Computed values

ordered NbAs0.5P0.5 (space group No. 44) by PBEsol (remark: doubtful) → density of states within about 0.2 eV of the Fermi level 0.172 states/eV per atom, mean Fermi velocity 3.127 10⁵ m/s
omega-titanium, (10-10) facet, 10.6 Å film by PBE → density of states within about 0.2 eV of the Fermi level 1.322 states/eV per atom
MgLiSn (space group F-43m), (110) surface, 11.2 Å film by LDA → density of states within about 0.2 eV of the Fermi level 0.419 states/eV per atom
VB (vanadium monoboride), (110) film, about 8 Å thick, with Hf for the outermost V by PBE → density of states within about 0.2 eV of the Fermi level 0.641 states/eV per atom, spin polarisation near the Fermi level 5.08 %, largest spin moment on one atom 0.062 μB
In (indium), (001) film, about 11 Å thick by LDA (remark: doubtful: the k-mesh, or the interpolation on it, may be too coarse) → density of states within about 0.2 eV of the Fermi level 0.496 states/eV per atom
ordered Si0.5Ge0.5C (space group No. 123), (110) facet, 4.2 Å film by PBE (remark: doubtful) → density of states within about 0.2 eV of the Fermi level 0.527 states/eV per atom
FeSb2 (iron diantimonide) (space group No. 58), (001) facet, 6.2 Å film by r2SCAN (remark: doubtful) → density of states within about 0.2 eV of the Fermi level 0.786 states/eV per atom
HfTi3, (0001) film, about 9 Å thick, with Zr for the outermost Hf by LDA → density of states within about 0.2 eV of the Fermi level 1.594 states/eV per atom
BaTaS3 (space group No. 194), (10-10) facet, 17.7 Å film by PBE → density of states within about 0.2 eV of the Fermi level 0.284 states/eV per atom
TiTaSi4 (space group No. 38), (010) facet, 7.1 Å film by r2SCAN+SOC → density of states within about 0.2 eV of the Fermi level 0.405 states/eV per atom
dhcp cobalt, (10-10) facet, 8.6 Å film by RPBE → density of states within about 0.2 eV of the Fermi level 0.984 states/eV per atom, spin polarisation near the Fermi level -71.60 %, largest spin moment on one atom 1.856 μB
Ni2Au3Al3 (space group No. 99) by r2SCAN → density of states within about 0.2 eV of the Fermi level 0.351 states/eV per atom
NiAgCu2 (space group No. 164), (10-10) facet, 6.9 Å film by LDA → density of states within about 0.2 eV of the Fermi level 0.719 states/eV per atom
WGeSi (space group I4mm), (110) surface, 11.5 Å film by LDA → density of states within about 0.2 eV of the Fermi level 0.622 states/eV per atom
Nb2AlC MAX phase (space group No. 194), (10-10) facet, 8.0 Å film by PBEsol → density of states within about 0.2 eV of the Fermi level 0.641 states/eV per atom
ordered W0.5Mo0.5 (space group No. 65), (010) facet, 4.5 Å film by r2SCAN → density of states within about 0.2 eV of the Fermi level 0.855 states/eV per atom
AuCuSn2 (space group No. 58), (100) facet, 10.5 Å film by PBE+D3(BJ) (remark: doubtful) → density of states within about 0.2 eV of the Fermi level 0.417 states/eV per atom
B2 cobalt aluminide by PBEsol → density of states within about 0.2 eV of the Fermi level 0.440 states/eV per atom
TiSnSe4 (space group C2/m), sheet, 1 layer by LDA → density of states within about 0.2 eV of the Fermi level 0.206 states/eV per atom
rutile tungsten dioxide, (100) facet, 10.0 Å film by AM05 → density of states within about 0.2 eV of the Fermi level 0.320 states/eV per atom
HfZr2N3 (space group C2/m), (100) surface, 20.6 Å film by PBE → density of states within about 0.2 eV of the Fermi level 0.351 states/eV per atom
rock-salt TiN (space group Fm-3m), (110) surface, 8.9 Å film by PBE → density of states within about 0.2 eV of the Fermi level 0.396 states/eV per atom
L12 LuGa3, (111) facet, 12.2 Å film by WC → density of states within about 0.2 eV of the Fermi level 0.406 states/eV per atom
ZrCuSiAs (space group No. 129), (100) facet, 7.3 Å film by PBE → density of states within about 0.2 eV of the Fermi level 0.518 states/eV per atom
YTiGe (space group P4/nmm), (100) surface, 6.0 Å film by r2SCAN → density of states within about 0.2 eV of the Fermi level 1.353 states/eV per atom
CoTi (space group Pm-3m) by PBEsol (remark: doubtful) → density of states within about 0.2 eV of the Fermi level 1.066 states/eV per atom, spin polarisation near the Fermi level 16.32 %
ZrTaC2 (space group R-3m) by PBEsol → density of states within about 0.2 eV of the Fermi level 0.283 states/eV per atom, mean Fermi velocity 7.249 10⁵ m/s
PtPd2 (space group No. 139), (001) facet, 5.9 Å film by WC → density of states within about 0.2 eV of the Fermi level 2.267 states/eV per atom
TiAl (space group C2/m) by r2SCAN → density of states within about 0.2 eV of the Fermi level 0.622 states/eV per atom, mean Fermi velocity 3.444 10⁵ m/s
InLiO (space group No. 123), (110) facet, 8.3 Å film by WC → density of states within about 0.2 eV of the Fermi level 0.157 states/eV per atom
tetragonal BaNi2As2 (space group No. 139), (100) facet, 4.2 Å film by PBE → density of states within about 0.2 eV of the Fermi level 0.621 states/eV per atom
TaTiRu2, (110) film, about 9 Å thick by LDA → density of states within about 0.2 eV of the Fermi level 0.738 states/eV per atom